Calculations on the (110) surface of TiMoN (space group I41md) (4.4 Å film) with PBEsol yield a surface energy γ of 2.98 J/m^2.